Relaxed structures from a DFT study of interstitial F at the coincidence interface of Si-terminated CoSi2(111) with Ru(0001)

They can include metastable forms and reference structures, such as a clean host or a free molecule. Learned potentials proposed many of the starting structures, and made any amorphous part.

A periodic cell (Co35FRu52Si70), relaxed in r2SCAN with the first 34 atoms held:
158
Lattice="9.3964 3.255 0 -7.5171 6.51 0 5.6379 -1.085 23.7908" pbc="T T T"
Ru 3.912 2.855 18.976
Ru 2.38 4.944 18.976
Ru 4.955 5.226 18.976
Ru 8.289 0.727 19.127
Ru 1.214 2.445 19.085
Ru 6.659 3.095 19.085
Ru 12.126 3.571 19.127
Ru 7.745 5.472 19.127
Ru 3.374 7.486 19.085
Ru 5.478 0.576 19.239
Ru -0.377 4.727 19.239
Ru 6.146 7.722 19.239
Ru 9.387 3.257 19.702
Si 7.393 1.989 21.032
Si 11.482 2.164 21.032
Si -1.889 5.427 21.043
Si 9.285 5.617 21.032
Si 3.792 1.95 21.06
Si 1.656 5.5 21.06
Si 5.798 5.575 21.06
Co 3.749 4.342 21.362
Co 9.461 1.158 21.522
Co 7.531 4.242 21.522
Co 11.167 4.371 21.522
Co 5.596 1.034 21.928
Co -0.04 4.396 21.928
Co 5.69 7.596 21.928
Si 1.897 3.27 22.482
Si 5.603 3.274 22.482
Si 9.387 3.257 22.494
Si 3.747 6.482 22.482
Si 7.528 0.05 22.628
Si 13.093 3.25 22.628
Si 7.539 6.47 22.628
Si -1.885 5.437 0.114
Si 3.769 2.191 0.163
Si 1.87 5.411 0.161
Si 5.612 5.447 0.162
Si -0.009 2.185 0.359
Si -5.644 5.445 0.358
Si -0.007 8.693 0.359
Co 3.75 4.349 0.944
Co -3.718 4.344 0.956
Co -0.019 4.399 0.961
Co -1.921 7.574 0.961
Co 1.912 1.124 1.068
Co 7.468 4.376 1.067
Co 1.871 7.561 1.064
Si 3.791 6.508 1.73
Si 5.596 3.244 1.755
Si -1.871 3.298 1.792
Si 1.867 3.306 1.767
Si 9.388 3.271 1.802
Si -3.751 6.499 1.793
Si -0.042 6.526 1.791
Si 1.884 1.121 3.342
Si -3.757 4.368 3.276
Si -0.006 4.372 3.282
Si 3.752 4.365 3.257
Si 7.52 4.381 3.339
Si -1.89 7.622 3.285
Si 1.863 7.631 3.335
Co 5.623 3.297 4.039
Co 3.747 6.531 3.997
Co -1.882 3.304 4.083
Co 1.883 3.296 4.061
Co 9.396 3.289 4.087
Co -3.754 6.528 4.085
Co -0.012 6.533 4.08
Si -0.005 2.214 4.801
Si 3.759 2.193 4.828
Si 7.499 2.201 4.793
Si 1.868 5.455 4.821
Si 5.633 5.469 4.804
Si 3.762 8.705 4.799
Si -1.881 5.461 4.866
Si 3.746 6.557 6.219
Si 1.873 3.292 6.331
Si 5.628 3.318 6.305
Si 9.394 3.303 6.347
Si 0.002 6.544 6.349
Si -1.89 3.32 6.356
Si -3.731 6.542 6.366
Co 0.001 2.249 7.098
Co 7.439 2.225 7.079
Co 5.578 5.532 7.144
Co 3.793 8.642 7.122
Co 3.782 2.206 7.166
Co -1.837 5.484 7.2
Co 1.924 5.481 7.174
Si 3.765 4.347 7.644
Si 1.864 1.118 7.818
Si 7.504 4.391 7.799
Si 1.803 7.702 7.754
Si 5.727 7.695 7.943
Si 5.636 1.114 7.992
Si 0.006 4.388 7.959
Co 3.781 6.429 8.777
Si -0.038 2.216 9.324
Si 7.499 2.18 9.313
Si 3.807 8.793 9.347
Si 3.759 2.025 9.416
Si 5.805 5.524 9.384
Si 1.69 5.551 9.406
Si -1.865 5.452 9.485
F 3.806 3.588 10.009
Co 1.921 7.699 9.977
Co 1.815 1.116 10.072
Co 7.509 4.346 10.068
Co 5.68 7.582 10.358
Co 5.583 1.017 10.465
Co 0.023 4.495 10.453
Si 9.372 3.272 10.942
Si 7.625 6.413 10.949
Si 3.545 0.014 10.981
Si 0.172 6.771 11.01
Si 3.661 6.865 11.1
Si 1.43 2.944 11.178
Si 6.139 3.071 11.172
Ru -1.896 5.425 12.263
Ru 2.024 8.084 12.725
Ru 1.336 0.935 12.769
Ru 7.898 3.933 12.786
Ru 4.124 1.207 12.916
Ru 6.737 1.394 12.909
Ru -0.319 3.212 12.902
Ru 0.862 5.558 12.921
Ru 6.279 6.201 12.893
Ru 4.775 8.369 12.865
Ru 2.536 3.432 13.077
Ru 5.135 3.724 13.078
Ru 3.571 5.825 13.081
Ru 2.74 0.233 14.925
Ru 9.389 3.238 14.889
Ru 7.788 5.503 14.935
Ru 0.717 7.25 14.932
Ru 6.245 7.793 14.944
Ru 5.489 0.433 14.975
Ru 1.116 2.438 14.963
Ru 6.703 2.999 14.97
Ru -0.501 4.771 14.976
Ru 3.422 7.562 14.955
Ru 3.932 2.683 15.062
Ru 2.234 4.994 15.064
Ru 5.084 5.312 15.058
Ru 9.506 1.717 17.049
Ru 2.414 3.362 16.981
Ru 5.256 3.671 16.982
Ru 3.573 5.984 16.98
Ru 4.072 1.108 17.069
Ru 6.792 1.413 17.086
Ru -0.308 3.164 17.083
Ru 8.002 3.913 17.056
Ru 10.653 4.12 17.053
Ru -1.895 5.42 17.134
Ru 0.788 5.671 17.071
Ru 6.379 6.238 17.066
Ru 4.76 8.435 17.082

A periodic cell (Co35Ru52Si70), relaxed in r2SCAN with the first 34 atoms held:
157
Lattice="9.3964 3.255 0 -7.5171 6.51 0 5.6379 -1.085 23.7908" pbc="T T T"
Ru 3.912 2.855 18.976
Ru 2.38 4.944 18.976
Ru 4.955 5.226 18.976
Ru 8.289 0.727 19.127
Ru 1.214 2.445 19.085
Ru 6.659 3.095 19.085
Ru 12.126 3.571 19.127
Ru 7.745 5.472 19.127
Ru 3.374 7.486 19.085
Ru 5.478 0.576 19.239
Ru -0.377 4.727 19.239
Ru 6.146 7.722 19.239
Ru 9.387 3.257 19.702
Si 7.393 1.989 21.032
Si 11.482 2.164 21.032
Si -1.889 5.427 21.043
Si 9.285 5.617 21.032
Si 3.792 1.95 21.06
Si 1.656 5.5 21.06
Si 5.798 5.575 21.06
Co 3.749 4.342 21.362
Co 9.461 1.158 21.522
Co 7.531 4.242 21.522
Co 11.167 4.371 21.522
Co 5.596 1.034 21.928
Co -0.04 4.396 21.928
Co 5.69 7.596 21.928
Si 1.897 3.27 22.482
Si 5.603 3.274 22.482
Si 9.387 3.257 22.494
Si 3.747 6.482 22.482
Si 7.528 0.05 22.628
Si 13.093 3.25 22.628
Si 7.539 6.47 22.628
Si -1.884 5.431 0.121
Si 3.77 2.185 0.168
Si 1.871 5.406 0.167
Si 5.612 5.441 0.167
Si -0.008 2.178 0.363
Si -5.644 5.436 0.362
Si -0.008 8.686 0.363
Co -3.717 4.335 0.966
Co 3.75 4.341 0.951
Co -0.018 4.392 0.971
Co -1.92 7.567 0.971
Co 1.912 1.115 1.075
Co 7.469 4.369 1.075
Co 1.87 7.555 1.073
Si 3.791 6.499 1.744
Si 5.597 3.236 1.771
Si -1.869 3.288 1.811
Si 1.868 3.296 1.782
Si 9.389 3.262 1.819
Si -3.751 6.489 1.809
Si -0.04 6.517 1.81
Si -3.756 4.35 3.293
Si 3.752 4.348 3.269
Si -0.008 4.356 3.3
Si -1.889 7.606 3.302
Si 1.883 1.105 3.355
Si 7.522 4.361 3.353
Si 1.865 7.613 3.352
Co 3.75 6.511 4.015
Co -1.882 3.28 4.11
Co 1.881 3.283 4.077
Co 5.625 3.281 4.059
Co 9.399 3.272 4.11
Co -3.755 6.51 4.104
Co -0.01 6.516 4.108
Si 0.002 2.199 4.834
Si 3.758 2.18 4.839
Si 7.499 2.188 4.82
Si 5.63 5.446 4.842
Si 3.763 8.678 4.83
Si -1.881 5.438 4.883
Si 1.875 5.435 4.858
Si 5.604 3.31 6.339
Si 3.75 6.51 6.252
Si -1.899 3.285 6.39
Si 1.896 3.283 6.362
Si 9.395 3.282 6.379
Si -3.738 6.503 6.388
Si 0.01 6.514 6.385
Co 0.009 2.226 7.136
Co 3.777 2.157 7.148
Co 7.437 2.204 7.106
Co 1.945 5.447 7.215
Co -1.839 5.45 7.21
Co 5.566 5.488 7.186
Co 3.784 8.606 7.157
Si 1.882 1.087 7.839
Si 7.51 4.376 7.832
Si 1.79 7.672 7.786
Si 3.775 4.256 7.931
Si 5.622 1.079 7.998
Si 0.01 4.373 7.978
Si 5.729 7.653 7.967
Co 3.781 6.419 8.809
Si -0.029 2.22 9.39
Si 3.785 2.213 9.441
Si 7.486 2.173 9.365
Si 5.75 5.44 9.43
Si 3.784 8.816 9.378
Si -1.872 5.449 9.497
Si 1.734 5.488 9.451
Co 1.912 7.679 10.002
Co 1.872 1.168 10.098
Co 7.514 4.326 10.1
Co 5.569 1.057 10.438
Co 5.673 7.558 10.359
Co 0.009 4.475 10.459
Si 3.583 -0.007 10.948
Si 5.797 3.213 10.945
Si 9.401 3.292 10.926
Si 1.717 3.158 10.976
Si 7.617 6.404 10.959
Si 0.128 6.759 11
Si 3.657 6.894 11.117
Ru -1.892 5.443 12.243
Ru 2.012 8.109 12.734
Ru 1.334 0.967 12.775
Ru 7.878 3.942 12.77
Ru 4.102 1.205 12.904
Ru 6.711 1.466 12.873
Ru -0.253 3.214 12.873
Ru 0.862 5.568 12.911
Ru 6.271 6.211 12.894
Ru 4.777 8.385 12.863
Ru 2.516 3.435 13.066
Ru 5.15 3.726 13.054
Ru 3.573 5.836 13.079
Ru 2.734 0.242 14.921
Ru 5.501 0.444 14.948
Ru 9.384 3.251 14.877
Ru 7.798 5.513 14.914
Ru 0.699 7.257 14.911
Ru 3.421 7.566 14.948
Ru 6.242 7.802 14.944
Ru 1.115 2.446 14.958
Ru 3.927 2.697 15.049
Ru 6.701 3.008 14.954
Ru -0.502 4.765 14.957
Ru 2.238 5.001 15.062
Ru 5.083 5.306 15.052
Ru 9.502 1.717 17.039
Ru 2.414 3.366 16.978
Ru 5.255 3.67 16.976
Ru 7.995 3.921 17.044
Ru 10.652 4.123 17.049
Ru 3.574 5.986 16.977
Ru 4.074 1.11 17.057
Ru 6.791 1.419 17.078
Ru -0.309 3.166 17.078
Ru -1.892 5.426 17.126
Ru 0.785 5.675 17.062
Ru 6.381 6.24 17.059
Ru 4.757 8.439 17.078

A slab (Co35FRu52Si70), relaxed in r2SCAN with the first 34 atoms held:
158
Lattice="9.3964 3.255 0 -7.5171 6.51 0 0 0 34.78" pbc="T T F"
Ru 3.912 2.855 12.574
Ru 2.38 4.944 12.574
Ru 4.955 5.226 12.574
Ru -1.651 2.217 12.725
Ru 1.214 2.445 12.683
Ru 6.659 3.095 12.683
Ru -4.788 6.826 12.725
Ru 0.772 7.237 12.725
Ru 3.374 7.486 12.683
Ru -3.25 4.467 12.837
Ru -0.377 4.727 12.837
Ru -2.039 7.086 12.837
Ru 9.387 3.257 13.3
Si -0.111 2.362 14.631
Si -5.432 5.419 14.631
Si -1.889 5.427 14.641
Si -0.124 8.499 14.631
Si 3.792 1.951 14.658
Si 1.656 5.5 14.658
Si 5.798 5.575 14.658
Co 3.749 4.342 14.96
Co 1.771 1.116 15.12
Co 7.531 4.242 15.12
Co 1.944 7.668 15.12
Co -3.706 4.341 15.526
Co -0.04 4.396 15.526
Co -1.921 7.544 15.526
Si 1.897 3.27 16.08
Si 5.603 3.274 16.08
Si 9.387 3.257 16.092
Si 3.747 6.482 16.08
Si -1.857 3.215 16.226
Si -3.821 6.505 16.226
Si 0.011 6.56 16.226
Ru 1.298 0.908 6.505
Ru -3.039 2.942 6.517
Ru -0.306 3.17 6.52
Ru 2.449 3.412 6.503
Ru 5.206 3.676 6.503
Ru 7.95 3.931 6.504
Ru -4.631 5.182 6.52
Ru -1.886 5.424 6.522
Ru 0.841 5.67 6.517
Ru 3.6 5.932 6.503
Ru -3.462 7.665 6.516
Ru -0.722 7.922 6.518
Ru 2.006 8.181 6.504
Ru -1.592 2.255 8.539
Ru 1.123 2.482 8.516
Ru 3.912 2.736 8.513
Ru 6.674 2.993 8.516
Ru 9.388 3.256 8.533
Ru 2.28 5.003 8.514
Ru 5.059 5.282 8.514
Ru -4.779 6.754 8.539
Ru 0.709 7.265 8.538
Ru 3.455 7.546 8.517
Ru -3.184 4.533 8.562
Ru -0.466 4.749 8.562
Ru -2.012 6.995 8.561
Ru 2.43 3.393 10.542
Ru 5.231 3.673 10.542
Ru 3.588 5.96 10.542
Ru -3.04 2.961 10.634
Ru 0.824 5.663 10.634
Ru -3.447 7.659 10.634
Ru 1.266 0.892 10.66
Ru -0.296 3.167 10.681
Ru 7.978 3.916 10.661
Ru -4.642 5.178 10.681
Ru -1.888 5.428 10.723
Ru -0.728 7.937 10.682
Ru 2.003 8.217 10.66
Si 3.752 4.343 17.512
Si 1.851 1.098 17.564
Si 7.508 4.316 17.56
Si 1.887 7.607 17.566
Si -3.771 4.338 17.756
Si -0.007 4.348 17.754
Si -1.893 7.594 17.757
Co 1.921 3.251 18.365
Co 5.618 3.3 18.365
Co 9.386 3.254 18.352
Co 3.711 6.475 18.368
Co -1.888 3.208 18.467
Co -3.814 6.529 18.474
Co 0.027 6.536 18.475
Si 0.03 2.157 19.147
Si 3.766 2.194 19.203
Si -5.684 5.398 19.186
Si -1.892 5.424 19.213
Si 1.878 5.403 19.22
Si 5.594 5.429 19.197
Si -0.015 8.717 19.187
Si -1.894 3.259 20.75
Si 1.882 3.263 20.701
Si 5.63 3.255 20.701
Si 9.385 3.251 20.678
Si 3.737 6.506 20.708
Si -3.769 6.506 20.76
Si -0.008 6.517 20.762
Co -0.002 2.166 21.423
Co 3.756 2.177 21.502
Co -5.669 5.42 21.486
Co -1.885 5.422 21.506
Co 1.866 5.427 21.53
Co 5.62 5.421 21.489
Co -0.002 8.687 21.494
Si 1.874 1.087 22.238
Si -3.779 4.337 22.245
Si 7.505 4.346 22.237
Si -0.007 4.337 22.262
Si 3.749 4.343 22.266
Si -1.887 7.595 22.253
Si 1.864 7.591 22.307
Si -0.001 2.183 23.66
Si 3.76 2.167 23.79
Si -5.658 5.429 23.767
Si -1.883 5.416 23.789
Si 1.876 5.44 23.832
Si 5.637 5.433 23.779
Si -0.03 8.684 23.778
Co -3.812 4.358 24.544
Co 1.832 1.124 24.571
Co -0.005 4.272 24.607
Co 3.79 4.349 24.571
Co 7.555 4.382 24.566
Co -1.879 7.58 24.566
Co 1.854 7.612 24.692
Si 1.868 9.736 25.126
Si 5.646 3.247 25.329
Si -1.963 3.303 25.287
Si 1.954 3.301 25.312
Si -3.785 6.504 25.314
Si -0.025 6.488 25.38
Si 3.747 6.498 25.382
Co -0.003 2.022 26.164
Si 2 1.081 26.842
Si -3.751 4.289 26.807
Si 7.388 4.337 26.837
Si -1.932 7.534 26.824
Si 3.766 4.3 26.883
Si -0.007 4.401 26.878
Si 1.865 7.525 26.994
Co -1.842 3.194 27.586
Co 1.847 3.182 27.61
Co 5.679 3.239 27.677
Co 3.744 6.449 27.708
Co -3.824 6.464 27.665
Co -0.026 6.492 27.709
F 1.887 8.999 27.909
Si 3.793 2.167 28.27
Si -1.925 5.379 28.255
Si 1.864 5.353 28.273
Si 5.641 5.436 28.266
Si -0.007 2.528 28.594
Si -5.211 5.111 28.596
Si -0.46 8.396 28.603

A slab (Co35Ru52Si70), relaxed in r2SCAN with the first 34 atoms held:
157
Lattice="9.3964 3.255 0 -7.5171 6.51 0 0 0 34.78" pbc="T T F"
Ru 3.912 2.855 12.574
Ru 2.38 4.944 12.574
Ru 4.955 5.226 12.574
Ru -1.651 2.217 12.725
Ru 1.214 2.445 12.683
Ru 6.659 3.095 12.683
Ru -4.788 6.826 12.725
Ru 0.772 7.237 12.725
Ru 3.374 7.486 12.683
Ru -3.25 4.467 12.837
Ru -0.377 4.727 12.837
Ru -2.039 7.086 12.837
Ru 9.387 3.257 13.3
Si -0.111 2.362 14.631
Si -5.432 5.419 14.631
Si -1.889 5.427 14.641
Si -0.124 8.499 14.631
Si 3.792 1.951 14.658
Si 1.656 5.5 14.658
Si 5.798 5.575 14.658
Co 3.749 4.342 14.96
Co 1.771 1.116 15.12
Co 7.531 4.242 15.12
Co 1.944 7.668 15.12
Co -3.706 4.341 15.526
Co -0.04 4.396 15.526
Co -1.921 7.544 15.526
Si 1.897 3.27 16.08
Si 5.603 3.274 16.08
Si 9.387 3.257 16.092
Si 3.747 6.482 16.08
Si -1.857 3.215 16.226
Si -3.821 6.505 16.226
Si 0.011 6.56 16.226
Ru 1.298 0.908 6.505
Ru -3.039 2.942 6.517
Ru -0.305 3.17 6.52
Ru 2.449 3.412 6.503
Ru 5.206 3.676 6.503
Ru 7.95 3.931 6.504
Ru -4.63 5.182 6.52
Ru -1.886 5.425 6.523
Ru 0.841 5.671 6.517
Ru 3.6 5.933 6.504
Ru -3.463 7.665 6.517
Ru -0.722 7.923 6.518
Ru 2.006 8.181 6.504
Ru -1.592 2.255 8.539
Ru 1.123 2.482 8.517
Ru 3.912 2.736 8.513
Ru 6.674 2.993 8.517
Ru 9.388 3.256 8.533
Ru 2.28 5.003 8.514
Ru 5.059 5.282 8.514
Ru -4.779 6.754 8.539
Ru 0.709 7.266 8.539
Ru 3.455 7.546 8.517
Ru -3.184 4.534 8.562
Ru -0.466 4.75 8.562
Ru -2.012 6.995 8.561
Ru 2.43 3.393 10.542
Ru 5.231 3.674 10.542
Ru 3.588 5.96 10.542
Ru -3.04 2.961 10.634
Ru 0.824 5.664 10.634
Ru -3.448 7.659 10.634
Ru 1.266 0.893 10.66
Ru -0.296 3.168 10.681
Ru 7.978 3.916 10.661
Ru -4.642 5.178 10.681
Ru -1.888 5.428 10.723
Ru -0.728 7.937 10.682
Ru 2.003 8.217 10.66
Si 3.751 4.346 17.513
Si 1.851 1.1 17.562
Si 7.508 4.32 17.561
Si 1.888 7.61 17.563
Si -3.77 4.342 17.754
Si -0.008 4.351 17.753
Si -1.893 7.6 17.754
Co 1.92 3.251 18.364
Co 5.616 3.306 18.368
Co 9.386 3.256 18.353
Co 3.713 6.48 18.369
Co -1.889 3.214 18.471
Co -3.813 6.535 18.475
Co 0.027 6.541 18.474
Si 0.03 2.16 19.149
Si 3.767 2.197 19.208
Si -5.681 5.403 19.18
Si -1.891 5.43 19.217
Si 1.879 5.404 19.211
Si 5.596 5.434 19.207
Si -0.017 8.721 19.184
Si 1.879 3.262 20.699
Si 5.623 3.266 20.705
Si 9.385 3.257 20.681
Si 3.741 6.513 20.709
Si -1.892 3.266 20.756
Si -3.762 6.515 20.761
Si -0.009 6.527 20.76
Co -0.002 2.17 21.427
Co 3.751 2.182 21.509
Co -5.66 5.434 21.477
Co -1.882 5.433 21.513
Co 1.865 5.427 21.511
Co 5.624 5.432 21.504
Co -0.01 8.705 21.485
Si 1.872 1.09 22.254
Si -0.006 4.339 22.262
Si 3.747 4.35 22.25
Si -3.778 4.352 22.25
Si 7.507 4.353 22.257
Si -1.886 7.61 22.256
Si 1.864 7.601 22.258
Si -0.002 2.175 23.668
Si 3.747 2.166 23.805
Si -5.666 5.445 23.77
Si -1.877 5.436 23.803
Si 1.866 5.425 23.809
Si 5.653 5.446 23.801
Si -0.022 8.706 23.778
Co -3.801 4.386 24.546
Co 3.789 4.359 24.542
Co 1.815 1.112 24.593
Co -0.009 4.271 24.602
Co 7.572 4.379 24.596
Co -1.878 7.606 24.562
Co 1.851 7.588 24.574
Si -1.979 3.316 25.307
Si 1.964 3.301 25.301
Si 5.647 3.274 25.331
Si -3.768 6.537 25.336
Si -0.016 6.491 25.342
Si 3.745 6.512 25.331
Si 1.871 9.695 25.279
Co -0.009 2.102 26.128
Si 1.927 1.049 26.882
Si -3.766 4.349 26.857
Si 3.748 4.344 26.861
Si 7.462 4.325 26.89
Si -0.009 4.44 26.895
Si -1.895 7.605 26.863
Si 1.863 7.681 26.893
Co -1.848 3.231 27.585
Co 1.837 3.198 27.579
Co 5.65 3.295 27.647
Co 3.709 6.524 27.628
Co 0.016 6.56 27.647
Co -3.786 6.518 27.656
Si 1.87 5.383 28.241
Si 3.787 2.209 28.269
Si -5.583 5.368 28.286
Si -1.882 5.441 28.271
Si 5.592 5.484 28.251
Si -0.073 8.657 28.299
Si -0.01 2.452 28.572

A slab (Co35FRu52Si70), relaxed in r2SCAN with the first 34 atoms held:
158
Lattice="9.3964 3.255 0 -7.5171 6.51 0 0 0 34.78" pbc="T T F"
Ru 3.912 2.855 12.574
Ru 2.38 4.944 12.574
Ru 4.955 5.226 12.574
Ru -1.651 2.217 12.725
Ru 1.214 2.445 12.683
Ru 6.659 3.095 12.683
Ru -4.788 6.826 12.725
Ru 0.772 7.237 12.725
Ru 3.374 7.486 12.683
Ru -3.25 4.467 12.837
Ru -0.377 4.727 12.837
Ru -2.039 7.086 12.837
Ru 9.387 3.257 13.3
Si -0.111 2.362 14.631
Si -5.432 5.419 14.631
Si -1.889 5.427 14.641
Si -0.124 8.499 14.631
Si 3.792 1.951 14.658
Si 1.656 5.5 14.658
Si 5.798 5.575 14.658
Co 3.749 4.342 14.96
Co 1.771 1.116 15.12
Co 7.531 4.242 15.12
Co 1.944 7.668 15.12
Co -3.706 4.341 15.526
Co -0.04 4.396 15.526
Co -1.921 7.544 15.526
Si 1.897 3.27 16.08
Si 5.603 3.274 16.08
Si 9.387 3.257 16.092
Si 3.747 6.482 16.08
Si -1.857 3.215 16.226
Si -3.821 6.505 16.226
Si 0.011 6.56 16.226
F 1.254 0.886 4.552
Ru 1.297 0.909 6.487
Ru -3.047 2.942 6.515
Ru -0.321 3.2 6.526
Ru 2.451 3.449 6.509
Ru 5.21 3.682 6.501
Ru 7.918 3.914 6.51
Ru -4.602 5.161 6.525
Ru -1.886 5.422 6.527
Ru 0.842 5.673 6.523
Ru 3.602 5.925 6.502
Ru -3.43 7.658 6.524
Ru -0.726 7.923 6.522
Ru 1.979 8.155 6.51
Ru -0.004 0.003 8.526
Ru -1.595 2.257 8.54
Ru 1.121 2.478 8.51
Ru 3.914 2.738 8.513
Ru 6.671 2.995 8.517
Ru 2.283 5.004 8.515
Ru 5.059 5.282 8.518
Ru -4.781 6.756 8.533
Ru 0.709 7.265 8.539
Ru 3.456 7.545 8.517
Ru -3.188 4.531 8.561
Ru -0.47 4.747 8.562
Ru -2.012 6.998 8.56
Ru 2.43 3.39 10.538
Ru 5.229 3.672 10.546
Ru 3.587 5.964 10.545
Ru -3.037 2.962 10.638
Ru 0.822 5.662 10.638
Ru -3.451 7.659 10.631
Ru 1.268 0.896 10.657
Ru -0.292 3.165 10.68
Ru 7.979 3.915 10.657
Ru -4.644 5.181 10.68
Ru -1.888 5.43 10.726
Ru -0.728 7.936 10.685
Ru 2.004 8.22 10.658
Si 3.748 4.343 17.513
Si 1.847 1.097 17.562
Si 7.508 4.319 17.562
Si 1.888 7.611 17.562
Si -3.768 4.338 17.752
Si -0.008 4.346 17.752
Si -1.894 7.598 17.752
Co 1.916 3.242 18.366
Co 5.615 3.304 18.368
Co 9.385 3.257 18.36
Co 3.712 6.478 18.368
Co -1.885 3.211 18.473
Co -3.812 6.529 18.473
Co 0.027 6.539 18.473
Si 0.027 2.157 19.181
Si 3.766 2.192 19.204
Si -5.679 5.401 19.182
Si -1.89 5.426 19.214
Si 1.878 5.397 19.203
Si 5.6 5.432 19.205
Si -0.018 8.719 19.182
Si 1.877 3.251 20.703
Si 5.627 3.266 20.704
Si 9.386 3.256 20.693
Si 3.739 6.505 20.704
Si -1.89 3.253 20.76
Si -3.772 6.511 20.76
Si -0.01 6.513 20.761
Co 0 2.163 21.475
Co 3.755 2.176 21.496
Co -5.661 5.417 21.476
Co -1.891 5.425 21.503
Co 1.869 5.414 21.496
Co 5.616 5.428 21.497
Co -0.011 8.693 21.477
Si 1.871 1.078 22.242
Si 3.746 4.338 22.25
Si 7.506 4.345 22.242
Si 1.861 7.591 22.242
Si -3.779 4.341 22.25
Si -0.01 4.33 22.25
Si -1.886 7.599 22.251
Si -0.007 2.164 23.785
Si 3.751 2.167 23.798
Si -5.654 5.419 23.786
Si -1.891 5.421 23.802
Si 1.866 5.418 23.798
Si 5.624 5.424 23.799
Si -0.012 8.682 23.786
Co 1.872 1.077 24.544
Co 7.506 4.341 24.545
Co 1.863 7.589 24.545
Co -3.774 4.339 24.552
Co -0.013 4.331 24.552
Co 3.747 4.335 24.551
Co -1.886 7.592 24.552
Si 1.868 3.245 25.334
Si -1.892 3.251 25.341
Si 5.63 3.25 25.334
Si -3.766 6.505 25.34
Si -0.011 6.5 25.342
Si 3.745 6.505 25.334
Si 1.869 9.759 25.327
Si 1.868 1.079 26.849
Si 7.505 4.337 26.849
Si 1.865 7.589 26.849
Si -3.77 4.336 26.853
Si -0.014 4.335 26.853
Si 3.746 4.335 26.855
Si -1.891 7.589 26.853
Co -1.892 3.248 27.629
Co 1.868 3.247 27.62
Co 5.627 3.25 27.62
Co -3.77 6.504 27.628
Co -0.012 6.503 27.629
Co 3.745 6.503 27.619
Co 1.868 9.758 27.613
Si -0.011 2.162 28.275
Si 3.748 2.164 28.276
Si -5.651 5.418 28.274
Si -1.891 5.418 28.283
Si 1.867 5.417 28.277
Si 5.625 5.419 28.276
Si -0.011 8.674 28.275
